Calculated properties

Calculations on interstitial F in diamond-cubic germanium (at the measured lattice, charge +1, C2 symmetry, atom: the defect's F, with 2 Ge as neighbours) with r²SCAN yield a bond angle θ(Ge-F-Ge) of 149 °.